Calculated properties

Task: estimate the LAK on r²SCAN geometries result for an O atom (bonded to 1 Ga and 2 Zn; 2.62 Å from the defect) at interstitial H (charge -1; as H on metal; nearest metals Zn at 1.7 Å, Zn at 1.9 Å, Zn at 2.1 Å, Ga at 2.7 Å and Zn at 2.7 Å) in amorphous InGaZnO4 of low density (5.53 g/cm³) (remark: such values missed their lab check; a learned potential made the glass; usually not the lowest form at this charge).
Answer: quadrupole coupling C_Q of ¹⁷O 4.70 MHz